Computed values

DFT-r2SCAN gives CaGaO(BO3) (Ccc2, no. 37) a bulk modulus B of 88 GPa.
r2SCAN+U predicts that BaMoO3 (P4/mmm, no. 123) has a bulk modulus B of 176 GPa.
DFT-r2SCAN predicts that Ca2Ir3Si (R-3m, no. 166) has a bulk modulus B of 160 GPa.
DFT-r2SCAN predicts that Sr2Ag3In (Cm, no. 8) has a bulk modulus B of 44 GPa.
DFT-r2SCAN predicts that Y2FeIrAl4 (Amm2) has a bulk modulus B of 94 GPa.
DFT-r2SCAN gives LaYMg2 (P4/mmm, no. 123) a bulk modulus B of 38 GPa.
DFT-r2SCAN gives YScAg2 (Fm-3m) a bulk modulus B of 79 GPa.
DFT-r2SCAN predicts that La3Au2Zn2Si4 (Immm) has a bulk modulus B of 94 GPa.
r2SCAN+U gives Li2CrCl4 (C2/c, no. 15) a bulk modulus B of 29 GPa.
r2SCAN+rVV10 predicts that C4H12Si (Pnma, no. 62) has a bulk modulus B of 6 GPa.
DFT-r2SCAN predicts that ScAl3C3 (P63/mmc, no. 194) has a bulk modulus B of 177 GPa.
DFT-r2SCAN gives pentavanadium trisilicide (V5Si3) (I4/mcm, no. 140) a bulk modulus B of 208 GPa.
DFT-r2SCAN gives Fe4CuAl5 (P4/mmm, no. 123) a bulk modulus B of 122 GPa.
DFT-r2SCAN predicts that Nb6CrRu (I4/mmm, no. 139) has a bulk modulus B of 203 GPa.
DFT-r2SCAN predicts that CaYNi2Ge4 (Amm2, no. 38) has a bulk modulus B of 96 GPa.
r2SCAN+rVV10 gives CsBaAsS4 (Pnma, no. 62) a bulk modulus B of 25 GPa.
DFT-r2SCAN predicts that Cu4AgIn (F-43m, no. 216) has a bulk modulus B of 124 GPa.
DFT-r2SCAN gives Ti3Co4Ge2Si2 (Immm, no. 71) a bulk modulus B of 173 GPa.
r2SCAN+rVV10 gives silver antimony ditelluride (AgSbTe2) (P4/mmm, no. 123) a bulk modulus B of 60 GPa. As measured, AgSbTe2 (Fm-3m) has a bulk modulus of 45 GPa.
DFT-r2SCAN predicts that ErCo3B2 (P6/mmm, no. 191) has a bulk modulus B of 216 GPa.
DFT-r2SCAN predicts that ScFe2RuC (P4/mmm, no. 123) has a bulk modulus B of 175 GPa.
DFT-r2SCAN predicts that BaMg2AgZn (I4mm, no. 107) has a bulk modulus B of 37 GPa.
DFT-r2SCAN gives BaAg2ZnF8 (P-1, no. 2) a bulk modulus B of 49 GPa.
DFT-r2SCAN gives MgNi2Sb (Fm-3m, no. 225) a bulk modulus B of 128 GPa.